We ran PBEsol ΔSCF on r2SCAN+rVV10 geometries on a surface Hf atom (bonded to 6 O, and to N of the adsorbate; 1.9 Å below the adsorbate-free surface's top heavy atom) beside the adsorbed product of the step O-H* + SiH(NMe2)3 → O-SiH(NMe2)2* + HNMe2 on HfO2(-111) (monoclinic, hydroxylated, 2.3 terminal OH + 2.3 bridging OH + 2.3 H2O per nm²) (coverage 0.76 per nm²) (remark: its lab check passed, but had no case like this; the product may have lower forms; less sure for a transition metal in a compound) and found that its core-level Hf 4f7/2 binding-energy shift (relative to the substrate's own line) is 0.16 eV.